Relaxed structures from a DFT study of these cases:
- tetrakis(dimethylamido)hafnium adsorbed on a full inhibitor layer of butylphosphonic acid (bound by BuPO3H2 + OH* → PC4H10O3* + H2O; 1.4 per nm²) on amorphous WO3 with 4.1 OH per nm² (a model of tungsten's native oxide)
- the reaction [C4H9O3P]H* + Hf(NMe2)4 → [C4H9O3P]Hf(NMe2)3* + HNMe2 (Hf(NMe2)4 = tetrakis(dimethylamido)hafnium) at a full inhibitor layer of butylphosphonic acid (bound by BuPO3H2 + OH* → PC4H10O3* + H2O; 1.4 per nm²) on amorphous WO3 with 4.1 OH per nm² (a model of tungsten's native oxide)
- the reaction O-H* + Hf(NMe2)4 → O-Hf(NMe2)3* + HNMe2 (Hf(NMe2)4 = tetrakis(dimethylamido)hafnium) at a full inhibitor layer of butylphosphonic acid (bound by BuPO3H2 + OH* → PC4H10O3* + H2O; 1.4 per nm²) on amorphous WO3 with 4.1 OH per nm² (a model of tungsten's native oxide)
- the reaction Hf(NMe2)4 → HfC8H24N4(H2)* (in which the surface's O-H bond parts, with what it took from the surface in brackets; Hf(NMe2)4 = tetrakis(dimethylamido)hafnium) at a full inhibitor layer of butylphosphonic acid (bound by BuPO3H2 + OH* → PC4H10O3* + H2O; 1.4 per nm²) on amorphous WO3 with 4.1 OH per nm² (a model of tungsten's native oxide)
- tetrakis(dimethylamido)hafnium adsorbed on a full inhibitor layer of butylphosphonic acid (bound by BuPO3H2 + OH* → PC4H10O3* + H2O; 1.4 per nm²), less one molecule per cell, on amorphous WO3 with 4.1 OH per nm² (a model of tungsten's native oxide)
- the reaction O-H* + Hf(NMe2)4 → O-Hf(NMe2)3* + HNMe2 (Hf(NMe2)4 = tetrakis(dimethylamido)hafnium) at a full inhibitor layer of butylphosphonic acid (bound by BuPO3H2 + OH* → PC4H10O3* + H2O; 1.4 per nm²), less one molecule per cell, on amorphous WO3 with 4.1 OH per nm² (a model of tungsten's native oxide)
- the reaction Hf(NMe2)4 → HfC8H24N4(H2)* (in which the surface's O-H bond parts, with what it took from the surface in brackets; Hf(NMe2)4 = tetrakis(dimethylamido)hafnium) at a full inhibitor layer of butylphosphonic acid (bound by BuPO3H2 + OH* → PC4H10O3* + H2O; 1.4 per nm²), less one molecule per cell, on amorphous WO3 with 4.1 OH per nm² (a model of tungsten's native oxide)
- the reaction [C4H9O3P]H* + Hf(NMe2)4 → [C4H9O3P]Hf(NMe2)3* + HNMe2 (Hf(NMe2)4 = tetrakis(dimethylamido)hafnium) at a full inhibitor layer of butylphosphonic acid (bound by BuPO3H2 + OH* → PC4H10O3* + H2O; 1.4 per nm²), less one molecule per cell, on amorphous WO3 with 4.1 OH per nm² (a model of tungsten's native oxide)

They can include metastable forms and reference structures, such as a clean host or a free molecule. Learned potentials proposed many of the starting structures, and made any amorphous part.

A slab (C16H48HfN4O79P2W24), relaxed in r2SCAN+rVV10 with the first 41 atoms held:
174
Lattice="13 0 0 -6.5 11.2583 0 0 0 30" pbc="T T F"
O 9.265 6.312 6
O 4.03 7.802 6.834
O 5.083 1.396 6.901
O 6.802 7.093 6.995
W 8.525 6.497 7.505
O 9.619 2.319 7.848
W 5.19 7.299 7.954
O -4.59 11.031 8.09
O 8.461 4.839 8.161
O -3.351 7.589 8.39
W 5.209 1.922 8.495
O -0.436 8.037 8.541
O 4.078 3.421 8.591
O 6.772 2.964 8.651
O 0 2.267 8.779
O 4.562 5.848 8.786
O 1.914 5.646 9.039
W 8.707 3.062 9.056
O 5.324 8.605 9.173
O 6.236 0.538 9.312
O -2.498 9.727 9.434
O 3.776 1.086 9.534
O 7.17 6.813 9.628
W -1.751 8.041 9.59
W 3.143 4.679 9.686
W -3.952 10.958 9.659
O -5.116 9.355 10.006
O -2.032 6.262 10.066
O 8.383 1.628 10.191
O 9.856 3.882 10.182
O 2.038 3.284 10.321
W 0.402 2.379 10.408
O 1.269 0.734 10.642
W 6.707 8.163 10.662
O -0.513 4.042 10.75
W 7.045 0.512 11.014
O 11.819 1.503 11.228
O 2.555 7.682 11.188
O 1.342 10.29 11.179
O 3.686 5.254 11.291
O -0.996 8.367 11.286
O 5.715 9.848 11.317
W -1.923 4.955 11.416
O 5.267 7.329 11.648
O 5.398 0.154 11.767
O -3.479 10.364 11.783
O 9.248 5.686 12.005
O 7.765 7.883 12.2
W 5.158 11.25 12.216
O -0.986 6.09 12.415
W 3.552 7.026 12.395
O 7.206 1.761 12.478
O 3.216 1.652 12.59
O 3.497 11.012 12.696
O 10.634 3.72 12.807
W 3.889 0.135 12.94
O 0.47 2.71 12.862
W -0.706 8.18 13.175
W 8.777 6.793 13.331
O -2.694 7.702 13.284
O 1.029 8.805 13.314
O 2.239 6.158 13.523
O 3.607 8.504 13.553
O 12.649 0.01 13.682
O -1.37 9.682 13.758
O 4.555 5.808 14.001
O 7.253 5.901 14.008
O 5.302 0.972 14.203
O 2.516 3.671 14.207
O 7.981 0.094 14.299
W 6.813 1.915 14.305
W 2.384 9.827 14.323
O 6.138 3.511 14.373
O 8.696 2.864 14.485
W 0.746 3.236 14.499
O -3.684 10.907 14.528
W 10.236 3.723 14.639
O 9.713 5.456 14.579
H -0.635 6.168 14.728
O -0.514 7.14 14.703
O 11.084 1.888 14.838
O -0.759 4.272 14.789
O -4.634 8.129 14.907
W 2.907 5.344 15.155
W 5.969 5.614 15.338
O 4.031 10.557 15.287
O 0.589 1.75 15.489
W 11.872 0.452 15.641
W -4.544 9.754 15.626
O 1.866 9.202 15.842
O 5.867 7.176 16.007
O 6.805 10.389 16.047
O 4.341 4.714 16.114
O 2.795 6.909 16.064
H 2.303 7.775 16.13
O 6.994 1.594 16.202
O 1.452 4.636 16.155
O 10.202 3.745 16.6
O 6.954 4.795 16.654
H 2.875 2.571 16.837
H -0.78 6.938 17.007
H 0.115 8.454 16.983
O -3.637 9.641 17.069
O 11.664 0.851 17.316
H 6.937 4.011 17.299
H 2.369 0.954 17.395
H 8.941 6.456 17.442
H 0.604 2.475 17.57
C -0.259 7.656 17.636
P 7.144 1.536 17.744
C 2.545 1.991 17.697
H -0.282 10.626 17.833
H 4.99 0.613 18.017
O 8.556 0.901 18.046
P -2.271 3.978 18.037
O -0.855 4.473 18.007
H -2.522 6.81 18.204
H 3.607 6.917 18.202
C 5.989 0.31 18.341
H 11.129 1.862 18.306
N 1.326 2.581 18.281
O 6.985 2.892 18.349
H 5.005 5.851 18.324
H -0.991 8.121 18.314
H 9.194 1.557 18.39
H 3.338 2 18.439
C -3.525 6.436 18.397
N 0.796 7.019 18.382
Hf 1.223 5.006 18.522
H 6.802 7.258 18.564
O 10.616 2.59 18.791
H 8.599 4.47 18.833
C 4.08 6.159 18.821
H 1.894 8.786 18.792
C 9.557 4.994 18.902
N 3.216 5.007 19.038
H -4.047 8.389 19.089
H 0.73 0.747 19.19
H 4.847 3.669 19.18
C 1.395 7.955 19.315
C 0.878 1.801 19.45
C -4.212 7.357 19.403
H -3.219 11.003 19.359
C 7.295 7.096 19.526
H -0.051 2.22 19.832
C 3.986 4.02 19.765
H 7.082 6.069 19.832
H 4.367 6.617 19.779
C 6.086 0.156 19.864
H 3.385 3.153 20.041
H 9.862 4.968 19.953
H 2.127 7.463 19.955
H 0.625 8.395 19.966
H -1.357 9.475 19.957
H -1.106 6.123 20.053
H 0.597 11.077 20.11
H 1.63 1.863 20.235
H 5.962 1.139 20.334
H 6.832 7.762 20.257
H -3.721 7.244 20.379
C -2.868 10.939 20.39
N 0.585 4.961 20.509
C -1.432 10.443 20.461
H 4.387 4.448 20.697
H 3.545 0.67 20.847
C -0.629 5.638 20.904
H -3.546 10.265 20.918
H 2.165 3.925 21.435
H -1.35 4.943 21.368
H -1.159 10.268 21.507
C 1.236 4.431 21.682
H -0.419 6.415 21.656
H 0.589 3.715 22.214
H 1.474 5.231 22.401

A slab (C14H41HfN3O79P2W24), relaxed in r2SCAN+rVV10 with the first 41 atoms held:
164
Lattice="13 0 0 -6.5 11.2583 0 0 0 30" pbc="T T F"
O 9.265 6.312 6
O 4.03 7.802 6.834
O 5.083 1.396 6.901
O 6.802 7.093 6.995
W 8.525 6.497 7.505
O 9.619 2.319 7.848
W 5.19 7.299 7.954
O -4.59 11.031 8.09
O 8.461 4.839 8.161
O -3.351 7.589 8.39
W 5.209 1.922 8.495
O -0.436 8.037 8.541
O 4.078 3.421 8.591
O 6.772 2.964 8.651
O 0 2.267 8.779
O 4.562 5.848 8.786
O 1.914 5.646 9.039
W 8.707 3.062 9.056
O 5.324 8.605 9.173
O 6.236 0.538 9.312
O -2.498 9.727 9.434
O 3.776 1.086 9.534
O 7.17 6.813 9.628
W -1.751 8.041 9.59
W 3.143 4.679 9.686
W -3.952 10.958 9.659
O -5.116 9.355 10.006
O -2.032 6.262 10.066
O 8.383 1.628 10.191
O 9.856 3.882 10.182
O 2.038 3.284 10.321
W 0.402 2.379 10.408
O 1.269 0.734 10.642
W 6.707 8.163 10.662
O -0.513 4.042 10.75
W 7.045 0.512 11.014
O 11.819 1.503 11.228
O 2.555 7.682 11.188
O 1.342 10.29 11.179
O 3.686 5.254 11.291
O -0.996 8.367 11.286
O 5.678 9.835 11.311
W -1.926 4.955 11.416
O 5.272 7.307 11.63
O 5.399 0.152 11.765
O -3.481 10.342 11.77
O 9.237 5.698 12.004
O 7.747 7.877 12.204
W 5.117 11.239 12.212
O -1.005 6.092 12.438
W 3.583 7.043 12.366
O 3.239 1.642 12.53
O 7.249 1.695 12.528
O 3.453 11.012 12.703
O 10.606 3.715 12.795
W 3.876 0.122 12.922
O 0.531 2.631 12.855
W -0.727 8.173 13.185
W 8.758 6.782 13.346
O -2.718 7.699 13.311
O 1.012 8.779 13.299
O 2.233 6.175 13.51
O 3.629 8.498 13.531
O -1.383 9.689 13.737
O 6.09 11.202 13.682
O 2.554 3.619 14.021
O 4.546 5.829 13.987
O 7.215 5.913 14.016
O 5.276 0.963 14.216
W 6.794 1.882 14.333
O 7.928 0.014 14.429
O 6.138 3.492 14.351
W 2.371 9.767 14.353
O 8.683 2.832 14.536
W 0.734 3.12 14.53
O -3.753 10.927 14.481
W 10.222 3.691 14.632
O 9.69 5.431 14.565
O -0.741 4.167 14.73
O 11.052 1.844 14.794
O -0.548 7.195 14.769
W 2.945 5.176 14.937
H -0.698 6.237 14.851
O -4.677 8.157 14.908
O 3.982 10.513 15.295
W 5.996 5.557 15.398
O 0.531 1.63 15.498
W -4.609 9.793 15.608
W 11.81 0.427 15.67
O 1.922 8.96 15.802
O 1.56 4.211 16.042
O 4.351 4.679 16.049
O 5.85 7.11 16.08
H 2.163 7.439 16.05
O 6.722 10.372 16.098
O 6.936 1.643 16.245
O 2.264 6.46 16.219
O 10.295 3.777 16.576
O 7.045 4.752 16.627
O -3.664 9.711 17.021
O 11.429 0.882 17.302
H 7.351 3.991 17.301
O -0.733 5.094 17.405
H 8.741 6.376 17.386
H -0.343 7.652 17.353
H 1.977 2.201 17.557
H 9.558 0.968 17.673
P 7.431 1.607 17.717
O 8.656 0.626 17.814
P -1.957 4.343 17.832
H -2.75 7.192 17.774
Hf 1.399 5.269 17.983
O 7.725 2.994 18.2
C -3.574 6.618 18.204
H 4.843 6.977 18.2
H -0.414 11.004 18.191
H 11.514 2.263 18.273
H 0.476 8.898 18.304
H 5.221 1.261 18.42
H 3.226 7.667 18.404
C -0.067 7.942 18.369
C 6.165 0.747 18.628
C 1.66 2.199 18.602
H 0.812 1.501 18.697
H 5.206 4.609 18.746
N 3.34 5.596 18.746
O -1.687 3.102 18.751
C -3.053 5.322 18.825
C 3.92 6.92 18.791
H -4.636 8.388 18.778
H -0.999 8.132 18.927
N 1.311 3.528 19.04
N 0.748 6.933 19.008
H 9.133 4.658 19.121
H 6.835 6.378 19.095
H 2.477 1.776 19.205
C -4.303 7.462 19.249
H 3.822 3.626 19.267
C 4.254 4.626 19.297
H -2.465 5.541 19.727
H -2.732 11.013 19.669
H 4.185 7.201 19.823
C 7.504 6.75 19.874
H -3.589 7.758 20.029
C 6.459 0.68 20.131
H 7.511 0.421 20.284
H 4.508 4.864 20.344
C 1.132 7.342 20.338
H 1.655 8.312 20.327
C 0.985 3.555 20.448
H 7.803 5.897 20.486
H 6.931 7.426 20.511
H -0.66 9.916 20.497
H 6.314 1.676 20.563
H 0.169 2.857 20.682
C -2.407 11.153 20.703
H 0.659 4.553 20.756
H 1.801 6.611 20.794
C -0.912 10.917 20.86
H 3.821 0.909 21.008
H 0.252 7.462 20.99
H 1.852 3.278 21.07
H -2.982 10.458 21.316
H -0.645 10.936 21.921

A slab (C14H41HfN3O79P2W24), relaxed in r2SCAN+rVV10 with the first 41 atoms held:
164
Lattice="13 0 0 -6.5 11.2583 0 0 0 30" pbc="T T F"
O 9.265 6.312 6
O 4.03 7.802 6.834
O 5.083 1.396 6.901
O 6.802 7.093 6.995
W 8.525 6.497 7.505
O 9.619 2.319 7.848
W 5.19 7.299 7.954
O -4.59 11.031 8.09
O 8.461 4.839 8.161
O -3.351 7.589 8.39
W 5.209 1.922 8.495
O -0.436 8.037 8.541
O 4.078 3.421 8.591
O 6.772 2.964 8.651
O 0 2.267 8.779
O 4.562 5.848 8.786
O 1.914 5.646 9.039
W 8.707 3.062 9.056
O 5.324 8.605 9.173
O 6.236 0.538 9.312
O -2.498 9.727 9.434
O 3.776 1.086 9.534
O 7.17 6.813 9.628
W -1.751 8.041 9.59
W 3.143 4.679 9.686
W -3.952 10.958 9.659
O -5.116 9.355 10.006
O -2.032 6.262 10.066
O 8.383 1.628 10.191
O 9.856 3.882 10.182
O 2.038 3.284 10.321
W 0.402 2.379 10.408
O 1.269 0.734 10.642
W 6.707 8.163 10.662
O -0.513 4.042 10.75
W 7.045 0.512 11.014
O 11.819 1.503 11.228
O 2.555 7.682 11.188
O 1.342 10.29 11.179
O 3.686 5.254 11.291
O -0.996 8.367 11.286
O 5.682 9.836 11.319
W -1.922 4.955 11.406
O 5.268 7.303 11.631
O 5.399 0.153 11.772
O -3.482 10.334 11.779
O 9.23 5.695 12.01
O 7.736 7.873 12.215
W 5.12 11.242 12.213
O -1.007 6.09 12.447
W 3.587 7.027 12.352
O 3.235 1.634 12.546
O 7.241 1.704 12.53
O 3.455 11 12.706
O 10.59 3.709 12.799
W 3.878 0.113 12.925
O 0.525 2.626 12.864
W -0.732 8.162 13.178
W 8.758 6.778 13.345
O -2.724 7.702 13.314
O 1.012 8.764 13.292
O 2.235 6.157 13.523
O 3.623 8.476 13.537
O -1.379 9.681 13.738
O 6.09 11.211 13.689
O 4.549 5.816 14.002
O 7.212 5.904 14.03
O 2.562 3.591 14.076
O 5.28 0.955 14.227
W 6.796 1.874 14.335
W 2.366 9.755 14.331
O 7.93 0.007 14.413
O 6.137 3.485 14.382
O 8.679 2.821 14.545
W 0.726 3.114 14.532
O -3.746 10.917 14.494
W 10.217 3.688 14.614
O 9.688 5.433 14.582
O -0.746 4.163 14.735
O 11.05 1.837 14.803
H -0.707 6.225 14.828
O -0.549 7.184 14.769
W 2.945 5.177 14.945
O -4.678 8.153 14.923
O 3.979 10.504 15.292
W 5.998 5.55 15.405
O 0.531 1.635 15.514
W -4.608 9.787 15.617
W 11.801 0.416 15.667
O 1.922 8.959 15.792
O 1.526 4.253 16.049
H 2.169 7.46 16.038
O 4.346 4.68 16.071
O 5.845 7.1 16.098
O 6.72 10.368 16.099
O 2.291 6.484 16.231
O 6.948 1.614 16.254
O 10.293 3.769 16.586
O 7.041 4.751 16.651
O -3.672 9.708 17.04
O 11.419 0.865 17.307
H 7.334 3.981 17.304
H -0.27 7.738 17.31
O -0.746 5.101 17.437
H 8.792 6.4 17.406
H 2.126 2.31 17.587
H 9.551 0.934 17.665
P 7.423 1.581 17.727
P -1.967 4.315 17.836
H -2.685 7.163 17.834
O 8.651 0.606 17.85
Hf 1.34 5.301 17.934
H 11.489 2.226 18.246
O 7.694 2.968 18.226
C -3.532 6.606 18.241
H 4.831 7.113 18.151
H -0.421 10.969 18.187
C -0.005 8.011 18.334
H 0.569 8.948 18.287
H 5.208 1.22 18.411
H 3.193 7.759 18.378
C 6.152 0.711 18.626
C 1.778 2.292 18.622
H 0.948 1.57 18.685
O -1.647 3.074 18.739
H 5.277 4.792 18.726
N 3.384 5.697 18.691
C 9.943 5.285 18.846
C 3.916 7.035 18.75
H -4.519 8.412 18.834
H -0.941 8.22 18.876
H 6.84 6.491 19.016
N 0.764 6.968 18.979
N 1.363 3.607 19.054
H 3.912 3.724 19.132
H 9.109 4.631 19.109
C 4.305 4.733 19.232
H 2.588 1.895 19.251
C -4.253 7.456 19.287
H -2.758 10.994 19.661
H -2.483 5.471 19.764
C 7.495 6.787 19.838
H 4.188 7.301 19.782
C 6.434 0.643 20.132
H -3.557 7.687 20.103
H 7.484 0.382 20.292
H 4.499 4.934 20.298
C 1.124 7.334 20.328
H 7.724 5.889 20.417
H 1.685 8.282 20.353
C 0.982 3.613 20.45
H 6.936 7.465 20.487
H -0.693 9.88 20.496
H 6.29 1.638 20.563
H 0.203 2.866 20.649
H 0.582 4.587 20.745
C -2.438 11.12 20.698
H 1.752 6.569 20.79
C -0.943 10.882 20.858
H 3.79 0.872 21.016
H 0.232 7.473 20.959
H 1.84 3.388 21.105
H -3.015 10.417 21.3
H -0.679 10.899 21.92

A slab (C14H41HfN3O79P2W24), relaxed in r2SCAN+rVV10 with the first 41 atoms held:
164
Lattice="13 0 0 -6.5 11.2583 0 0 0 30" pbc="T T F"
O 9.265 6.312 6
O 4.03 7.802 6.834
O 5.083 1.396 6.901
O 6.802 7.093 6.995
W 8.525 6.497 7.505
O 9.619 2.319 7.848
W 5.19 7.299 7.954
O -4.59 11.031 8.09
O 8.461 4.839 8.161
O -3.351 7.589 8.39
W 5.209 1.922 8.495
O -0.436 8.037 8.541
O 4.078 3.421 8.591
O 6.772 2.964 8.651
O 0 2.267 8.779
O 4.562 5.848 8.786
O 1.914 5.646 9.039
W 8.707 3.062 9.056
O 5.324 8.605 9.173
O 6.236 0.538 9.312
O -2.498 9.727 9.434
O 3.776 1.086 9.534
O 7.17 6.813 9.628
W -1.751 8.041 9.59
W 3.143 4.679 9.686
W -3.952 10.958 9.659
O -5.116 9.355 10.006
O -2.032 6.262 10.066
O 8.383 1.628 10.191
O 9.856 3.882 10.182
O 2.038 3.284 10.321
W 0.402 2.379 10.408
O 1.269 0.734 10.642
W 6.707 8.163 10.662
O -0.513 4.042 10.75
W 7.045 0.512 11.014
O 11.819 1.503 11.228
O 2.555 7.682 11.188
O 1.342 10.29 11.179
O 3.686 5.254 11.291
O -0.996 8.367 11.286
O 5.678 9.831 11.316
W -1.923 4.964 11.413
O 5.266 7.301 11.638
O 5.393 0.188 11.768
O -3.491 10.373 11.784
O 9.242 5.733 11.98
O 7.741 7.883 12.202
W 5.108 11.236 12.212
W 3.577 7.036 12.37
O 7.269 1.686 12.528
O -1.007 6.091 12.451
O 3.262 1.662 12.601
O 10.549 3.706 12.745
O 3.45 10.993 12.713
O 0.626 2.666 12.773
W 3.885 0.122 12.947
W -0.708 8.172 13.209
W 8.775 6.794 13.341
O -2.708 7.709 13.338
O 1.024 8.776 13.281
O 2.302 6.058 13.504
O 3.605 8.462 13.561
O -1.378 9.713 13.68
O 6.085 11.22 13.677
O 7.233 5.905 14.018
O 4.606 5.833 14.054
O 5.314 0.949 14.258
W 6.823 1.883 14.328
O 6.144 3.49 14.331
O 2.617 3.512 14.385
W 2.367 9.772 14.387
O 7.935 0.031 14.462
O 8.673 2.836 14.539
W 0.763 3.13 14.454
O 9.684 5.435 14.531
O -3.714 10.916 14.529
W 10.226 3.691 14.594
O -0.801 4.063 14.626
O 10.983 1.807 14.771
O -0.535 7.317 14.826
O -4.706 8.163 14.886
W 3.007 5.258 15.068
O 3.962 10.482 15.35
O 0.513 1.68 15.449
W 6.042 5.511 15.389
H -0.875 6.659 15.474
W -4.623 9.782 15.623
W 11.783 0.446 15.676
O 1.828 8.962 15.792
O 1.253 4.621 15.856
O 4.402 4.644 16.108
H 2.179 7.516 16.14
O 6.717 10.392 16.078
O 2.731 6.683 16.174
O 6.011 6.99 16.224
O 6.984 1.801 16.294
H 0.519 5.132 16.318
O 10.358 3.843 16.534
H 4.35 1.11 16.645
H 7.22 3.606 16.629
O 7.114 4.576 16.599
O -0.86 5.659 16.963
O -3.728 9.638 17.065
O 11.51 0.965 17.293
H 2.57 2.706 17.294
H 8.841 6.323 17.36
O 0.455 10.723 17.388
P 6.54 0.93 17.534
P -1.751 4.618 17.57
H 4.028 8.473 17.573
C 4.765 1.117 17.659
H -1.158 2.571 18.038
H 4.908 3.252 17.986
H -2.849 7.316 17.984
H 4.382 0.225 18.164
C 2.881 2.671 18.344
O -0.904 3.491 18.276
C -3.593 6.567 18.265
H 4.114 10.101 18.282
C 4.376 2.393 18.407
H 2.29 6.885 18.52
C 3.891 9.052 18.497
H 3.094 4.802 18.582
H 6.648 6.127 18.727
O 7.266 1.415 18.778
H 2.328 1.839 18.797
C -2.871 5.313 18.769
H -0.815 8.789 18.776
H 1.467 4.211 18.942
H 8.12 8.129 18.948
C 2.529 3.982 19.029
H 9.427 4.52 19.044
N 2.557 8.913 19.04
H 4.649 8.693 19.212
C 8.461 7.156 19.312
Hf 1.373 10.569 19.341
H 4.702 2.311 19.448
C 2.256 7.547 19.394
C 7.251 6.283 19.623
H -2.273 5.542 19.659
H 9.183 2.225 19.791
H 1.265 7.469 19.844
C -1.092 8.977 19.818
H -2.109 9.396 19.817
H 7.537 5.3 20.006
H 2.784 3.949 20.092
H 2.99 7.154 20.115
H -3.972 7.354 20.23
H -1.136 8.003 20.331
H 10.767 1.671 20.387
H 6.618 6.753 20.378
N -0.141 9.869 20.46
N 9.182 0.295 20.585
C 9.681 1.649 20.569
H 4.411 10.686 21.447
H 9.511 2.151 21.534
H 2.922 9.752 21.649
C 3.327 10.767 21.618
C -0.477 10.141 21.84
H -1.471 10.602 21.927
H 0.252 10.823 22.281
H -0.49 9.218 22.438
H 3.185 11.221 22.61

A slab (C14H41HfN3O79P2W24, net moment 0.8 μB), relaxed in r2SCAN+rVV10 with the first 41 atoms held:
164
Lattice="13 0 0 -6.5 11.2583 0 0 0 30" pbc="T T F"
O 9.265 6.312 6
O 4.03 7.802 6.834
O 5.083 1.396 6.901
O 6.802 7.093 6.995
W 8.525 6.497 7.505
O 9.619 2.319 7.848
W 5.19 7.299 7.954
O -4.59 11.031 8.09
O 8.461 4.839 8.161
O -3.351 7.589 8.39
W 5.209 1.922 8.495
O -0.436 8.037 8.541
O 4.078 3.421 8.591
O 6.772 2.964 8.651
O 0 2.267 8.779
O 4.562 5.848 8.786
O 1.914 5.646 9.039
W 8.707 3.062 9.056
O 5.324 8.605 9.173
O 6.236 0.538 9.312
O -2.498 9.727 9.434
O 3.776 1.086 9.534
O 7.17 6.813 9.628
W -1.751 8.041 9.59
W 3.143 4.679 9.686
W -3.952 10.958 9.659
O -5.116 9.355 10.006
O -2.032 6.262 10.066
O 8.383 1.628 10.191
O 9.856 3.882 10.182
O 2.038 3.284 10.321
W 0.402 2.379 10.408
O 1.269 0.734 10.642
W 6.707 8.163 10.662
O -0.513 4.042 10.75
W 7.045 0.512 11.014
O 11.819 1.503 11.228
O 2.555 7.682 11.188
O 1.342 10.29 11.179
O 3.686 5.254 11.291
O -0.996 8.367 11.286
O 5.678 9.832 11.318
W -1.92 4.964 11.41
O 5.267 7.3 11.641
O 5.395 0.189 11.773
O -3.491 10.37 11.789
O 9.241 5.734 11.984
O 7.736 7.884 12.208
W 5.108 11.238 12.211
W 3.578 7.034 12.367
O 7.263 1.694 12.526
O -1.006 6.092 12.453
O 3.261 1.658 12.611
O 10.544 3.708 12.748
O 3.448 10.992 12.714
O 0.623 2.667 12.779
W 3.886 0.118 12.951
W -0.706 8.169 13.204
W 8.775 6.795 13.342
O -2.708 7.71 13.346
O 1.026 8.775 13.282
O 2.302 6.066 13.513
O 3.602 8.459 13.56
O -1.374 9.709 13.682
O 6.085 11.222 13.677
O 7.231 5.905 14.022
O 4.605 5.838 14.06
O 5.317 0.948 14.265
W 6.826 1.882 14.325
O 6.142 3.488 14.344
O 2.615 3.513 14.392
W 2.367 9.774 14.378
O 7.936 0.034 14.46
O 8.672 2.833 14.543
W 0.76 3.131 14.458
O 9.684 5.438 14.537
O -3.708 10.91 14.538
W 10.224 3.693 14.591
O -0.804 4.063 14.633
O 10.984 1.806 14.772
O -0.525 7.315 14.824
O -4.705 8.16 14.895
W 3.004 5.258 15.07
O 3.961 10.483 15.348
W 6.041 5.511 15.392
O 0.516 1.679 15.454
H -0.876 6.651 15.458
W -4.623 9.778 15.629
W 11.782 0.445 15.672
O 1.836 8.961 15.787
O 1.252 4.62 15.862
O 4.398 4.649 16.114
H 2.176 7.514 16.124
O 6.713 10.385 16.076
O 2.726 6.681 16.185
O 6.007 6.989 16.229
O 6.994 1.793 16.302
H 0.518 5.128 16.326
O 10.354 3.837 16.537
H 4.348 1.114 16.626
H 7.223 3.606 16.626
O 7.112 4.575 16.606
O -0.861 5.647 16.982
O -3.737 9.637 17.077
O 11.504 0.955 17.293
H 2.563 2.698 17.284
H 8.834 6.315 17.36
O 0.44 10.708 17.381
P 6.531 0.92 17.524
H 4.007 8.452 17.55
C 4.757 1.111 17.643
P -1.76 4.607 17.578
H -1.168 2.558 18.033
H 4.899 3.244 17.984
H -2.856 7.305 17.986
H 4.366 0.216 18.137
H 4.075 10.097 18.224
C 2.872 2.659 18.334
O -0.925 3.475 18.294
C -3.602 6.558 18.267
C 4.367 2.382 18.399
H 2.291 6.869 18.52
C 3.874 9.049 18.461
H 3.084 4.789 18.577
H 6.636 6.127 18.722
O 7.249 1.383 18.786
H 2.319 1.825 18.783
C -2.884 5.303 18.773
H -0.814 8.735 18.762
H 1.456 4.196 18.935
H 8.114 8.125 18.943
C 2.518 3.968 19.023
H 9.41 4.512 19.043
N 2.551 8.897 19.025
H 4.646 8.717 19.174
C 8.451 7.152 19.31
Hf 1.335 10.548 19.328
H 4.691 2.294 19.44
C 2.266 7.532 19.393
C 7.238 6.282 19.62
H 9.297 2.137 19.687
H -2.291 5.53 19.667
C -1.108 8.933 19.798
H -2.124 9.352 19.776
H 1.284 7.45 19.861
H 7.52 5.299 20.004
H 2.773 3.933 20.086
H 3.019 7.149 20.1
H -3.985 7.35 20.23
H 10.83 1.522 20.348
H -1.159 7.964 20.319
H 6.604 6.755 20.373
N -0.167 9.832 20.448
C 9.742 1.572 20.505
N 9.164 0.253 20.57
H 9.58 2.128 21.441
H 4.309 10.562 21.505
C 3.23 10.728 21.65
H 2.754 9.745 21.714
C -0.526 10.123 21.818
H -1.521 10.586 21.88
H 0.195 10.811 22.262
H -0.551 9.209 22.428
H 3.102 11.234 22.617
